First-principles data

With r²SCAN+rVV10, we obtain for the reaction EtOH → OEt* + H* (by O-H scission; EtOH = ethanol) on hydroxylated m-ZrO2(-111) surface (4.5 bridging OH/nm²) (1.33 nm² cell) a Bader atomic charge of the Zr atom taking part in the reaction, at the transition state of 2.67 e and a Bader atomic charge of the H atom taking part in the reaction, at the transition state of 0.64 e.